First-principles data

formula & symmetry & case & functional & remark & result \\
\hline
tungsten nitride (W$_{2}$N) & I4$_{1}$/amd & free-standing (100) nanofilm (thickness 0.21 nm), 1-atom-thick layer & PBEsol on rescaled r²SCAN geometries & not checked against measurements & per-atom excess energy E$_{exc}$ vs. bulk (0 K) 2.038 eV atom⁻¹; excess energy per unit nominal surface area at 0 K 2.93 J m-2 \\
tantalum nitride (Ta$_{2}$N) & P$\bar{3}$m1 & free-standing (0001) nanofilm (thickness 2.94 nm), atomic layers: 18, termination: Ta on N (both surfaces), as-cut outer layer spacing: 1.26 Å & PBEsol on rescaled r²SCAN geometries & not checked against measurements & per-atom excess energy E$_{exc}$ vs. bulk (0 K) 0.181 eV atom⁻¹; excess energy per unit nominal surface area at 0 K 3.21 J m-2 \\
tantalum arsenide (TaAs) & I4$_{1}$md & free-standing (001) nanofilm (thickness 2.93 nm), thickness: 20 atomic layers, surfaces: nonequivalent, top termination: Ta & DFT (r2SCAN) & not checked against measurements; magnetic here, unlike the bulk, perhaps spuriously & per-atom excess energy E$_{exc}$ vs. bulk (0 K) 0.163 eV atom⁻¹; excess energy per unit nominal surface area at 0 K 2.21 J m-2 \\
intermetallic ScAl & Pm$\bar{3}$m & free-standing (111) nanofilm (thickness 0.49 nm), 5 atomic planes, top and bottom surfaces terminated by aluminum & PBEsol on rescaled r²SCAN geometries & not checked against measurements; partly reconstructed from the ideal cut & energy per atom relative to the bulk crystal at 0 K (excess atoms referenced to Al metal) 0.813 eV atom⁻¹; nominal-area surface energy γ (0 K, excess atoms at the chemical potential of bulk Al metal) 1.68 J m-2 \\
HfSi2 & Cmcm & free-standing 0.41 nm diameter [001] nanowire, 3 atoms per repeat, as HfSi2 & DFT (r2SCAN) & not checked against measurements; magnetic here, unlike the bulk, perhaps spuriously & per-atom excess energy E$_{exc}$ vs. bulk (0 K) 2.283 eV atom⁻¹; excess energy per unit nominal surface area at 0 K 2.33 J m-2 \\
Al3Hf & I4/mmm & free-standing 0.48 nm diameter [110] nanowire, D022 structure, 6 atoms per repeat, as Al4Hf2 & RPBE on rescaled r²SCAN geometries & not checked against measurements; partly reconstructed from the ideal cut & energy per atom relative to the bulk crystal at 0 K (excess atoms referenced to Hf metal) 1.493 eV atom⁻¹; nominal-area surface energy γ (0 K, excess atoms at the chemical potential of bulk Hf metal) 1.66 J m-2 \\
OsSi & Pm-3m & free-standing 3.95 nm thick (110) film, 19 atomic layers & DFT (r2SCAN) & not checked against measurements & per-atom excess energy E$_{exc}$ vs. bulk (0 K) 0.074 eV atom⁻¹; excess energy per unit nominal surface area at 0 K 1.86 J m-2 \\
niobium arsenide (NbAs) & I4$_{1}$md & free-standing (001) nanofilm (thickness 4.12 nm), thickness: 28 atomic layers, surfaces: nonequivalent, top termination: Nb & DFT (r2SCAN) & not checked against measurements; magnetic here, unlike the bulk, perhaps spuriously & per-atom excess energy E$_{exc}$ vs. bulk (0 K) 0.106 eV atom⁻¹; excess energy per unit nominal surface area at 0 K 1.97 J m-2 \\
platinum silicide (Pt$_{2}$Si) & I4/mmm & free-standing (112) nanofilm (thickness 0.81 nm), 4-atomic-layer-thick film & RPBE on rescaled r²SCAN geometries & not checked against measurements & per-atom excess energy E$_{exc}$ vs. bulk (0 K) 0.288 eV atom⁻¹; excess energy per unit nominal surface area at 0 K 1.19 J m-2 \\
tantalum silicide (Ta$_{2}$Si) & I4/mcm & free-standing (110) nanofilm (thickness 0.29 nm), atomic layers: 3, termination: Ta on Si (both surfaces), as-cut outer layer spacing: 0.75 Å & PBEsol on rescaled r²SCAN geometries & not checked against measurements; the relaxation wasn't fully converged & per-atom excess energy E$_{exc}$ vs. bulk (0 K, extra atoms vs. diamond Si) 1.733 eV atom⁻¹; nominal-area surface energy γ (0 K, excess atoms at the chemical potential of bulk Si in the diamond structure) 2.54 J m-2 \\
WC & P-6m2 & free-standing 1.86 nm diameter [2-1-10] nanowire, 76 atoms per repeat, as W38C38 & DFT (r2SCAN) & not checked against measurements; magnetic here, unlike the bulk, perhaps spuriously & per-atom excess energy E$_{exc}$ vs. bulk (0 K) 0.612 eV atom⁻¹; excess energy per unit nominal surface area at 0 K 4.37 J m-2 \\
intermetallic Al$_{3}$Ti & I4/mmm & free-standing (112) nanofilm (thickness 1.37 nm), D0₂₂ structure, 6 atomic layers & DFT (r2SCAN) & not checked against measurements; magnetic here, unlike the bulk, perhaps spuriously & per-atom excess energy E$_{exc}$ vs. bulk (0 K) 0.231 eV atom⁻¹; excess energy per unit nominal surface area at 0 K 1.62 J m-2 \\
Ir & Fm$\bar{3}$m & freestanding [110]-oriented nanowire, 2.15 nm in diameter,, 69 atoms in one repeat length & RPBE on rescaled r²SCAN geometries & not checked against measurements & per-atom excess energy E$_{exc}$ vs. bulk (0 K) 0.410 eV atom⁻¹; excess energy per unit nominal surface area at 0 K 2.42 J m-2 \\
intermetallic Ru$_{2}$Al$_{3}$ & I4/mmm & freestanding [100]-oriented nanowire, 0.63 nm in diameter,, modeled as a periodic Al$_{4}$Ru$_{3}$ cell of 7 atoms & RPBE on rescaled r²SCAN geometries & not checked against measurements & energy per atom relative to the bulk crystal at 0 K (excess atoms referenced to Ru metal) 1.223 eV atom⁻¹; nominal-area surface energy γ (0 K, excess atoms at the chemical potential of bulk Ru metal) 2.21 J m-2 \\
intermetallic Pd$_{2}$Al$_{3}$ & P$\bar{3}$m1 & free-standing (11$\bar{2}$0) nanofilm (thickness 0.21 nm), 1-atom-thick layer & RPBE on rescaled r²SCAN geometries & not checked against measurements & per-atom excess energy E$_{exc}$ vs. bulk (0 K) 1.060 eV atom⁻¹; excess energy per unit nominal surface area at 0 K 1.10 J m-2 \\
molybdenum nitride (Mo$_{2}$N) & I4$_{1}$/amd & free-standing (101) nanofilm (thickness 1.12 nm), 18-layer slab, Mo-terminated on both sides, surface layer 0.94 Å above the next Mo/N layer before relaxation & PBEsol on rescaled r²SCAN geometries & not checked against measurements & per-atom excess energy E$_{exc}$ vs. bulk (0 K) 0.400 eV atom⁻¹; excess energy per unit nominal surface area at 0 K 3.05 J m-2 \\